Formula	System	Theory	Remark	Result
C40-NbSi$_{2}$(0001)/O (3.3 nm⁻²)/C40-NbSi$_{2}$(0001) structure	listed from the bottom up, close-packed rows parallel	r2SCAN	an idealized interface; a lower structure may exist	mean Bader charge of the interlayer's O atoms -1.67 e; closest O-Si approach 1.69 Å; closest O-Nb approach 2.09 Å
Rh2Si-terminated MnP-type RhSi(101) / 2.6 O atoms per nm² / Rh2Si-terminated MnP-type RhSi(101) junction	listed from the bottom up, close-packed rows parallel, the two leads aligned	r2SCAN	an idealized interface; a lower structure may exist	mean Bader charge of the interlayer's O atoms -1.60 e; closest O-Si approach 1.69 Å; closest O-Rh approach 2.12 Å
the CsCl-type RuAl(110) / 14.3 O atoms per nm² / CsCl-type RuAl(110) junction	listed from the bottom up, close-packed rows parallel	r2SCAN	an idealized interface; a lower structure may exist	mean Bader charge of the interlayer's O atoms -1.75 e; closest O-Al approach 1.79 Å; closest O-Ru approach 2.99 Å
bcc Mo(110) / 28.3 O atoms per nm² / bcc W(110) junction	listed from the bottom up, strained by up to 0.3%, close-packed rows parallel	r2SCAN	an idealized interface	mean Bader charge of the interlayer's O atoms -1.12 e; closest O-Mo approach 1.98 Å; closest O-W approach 1.99 Å
bcc tungsten (110) junction containing 15.8 oxygen atoms per square nanometre at the interface	listed from the bottom up, close-packed rows parallel	r2SCAN	an idealized interface	mean Bader charge of the interlayer's O atoms -1.20 e; closest O-W approach 1.99 Å
bcc Mo(110)/fcc Cu(111) interface with 2.6 O atoms/nm²	listed from the bottom up, matched at 11:14 surface cells, strained by up to 1.7%, each crystal's close-packed rows turned from the last one's by 4°	r2SCAN	an idealized interface	mean Bader charge of the interlayer's O atoms -1.16 e; closest O-Cu approach 2.61 Å; closest O-Mo approach 2.03 Å
fcc Rh(111)/O (14.2 atoms/nm²)/fcc Rh(111) interface	listed from the bottom up, close-packed rows parallel, the two leads twinned	r2SCAN	an idealized interface; a lower structure may exist	mean Bader charge of the interlayer's O atoms -0.82 e; closest O-Rh approach 1.96 Å
MnP-type NiSi(010) / 28.1 O atoms nm⁻² / MnP-type NiSi(010)	listed from the bottom up, close-packed rows parallel	r2SCAN	an idealized interface; a lower structure may exist	mean Bader charge of the interlayer's O atoms -1.68 e; closest O-Si approach 1.60 Å; closest O-Ni approach 2.03 Å
the C11b MoSi2(110) / 28.2 O atoms per nm² / C11b MoSi2(110) junction	listed from the bottom up, close-packed rows parallel	r2SCAN	an idealized interface; a lower structure may exist	mean Bader charge of the interlayer's O atoms -1.65 e; closest O-Si approach 1.58 Å; closest O-Mo approach 1.85 Å
the D513 Ni2Al3(11-20) / 7.4 O atoms per nm² / D513 Ni2Al3(11-20) junction	listed from the bottom up, close-packed rows parallel	r2SCAN	an idealized interface; a lower structure may exist	mean Bader charge of the interlayer's O atoms -1.79 e; closest O-Al approach 1.77 Å; closest O-Ni approach 3.04 Å
bcc molybdenum (110) junction containing 3.6 oxygen atoms per square nanometre at the interface	listed from the bottom up, close-packed rows parallel	r2SCAN	an idealized interface	mean Bader charge of the interlayer's O atoms -1.19 e; closest O-Mo approach 2.03 Å
CsCl-type NiAl(110) / 6.9 O atoms nm⁻² / CsCl-type NiAl(110)	listed from the bottom up, close-packed rows parallel	r2SCAN	an idealized interface	mean Bader charge of the interlayer's O atoms -1.81 e; closest O-Al approach 1.77 Å; closest O-Ni approach 2.87 Å
bcc Mo(110)/melt-quenched MoO$_{2}$/bcc Mo(110) junction with a MoO$_{2}$ thickness of about 10 Å	the lowest in energy of 3 small samples, listed from the bottom up, close-packed rows parallel	r2SCAN	a learned potential made the glass; the film has reacted with the leads	mean Bader charge of the interlayer's O atoms -1.12 e; mean Bader charge of the interlayer's Mo atoms 1.71 e
fcc Ir(001)/O (15.2 atoms/nm²)/fcc Ir(001) interface	listed from the bottom up, close-packed rows parallel	r2SCAN	an idealized interface; a lower structure may exist	mean Bader charge of the interlayer's O atoms -0.89 e; closest O-Ir approach 1.94 Å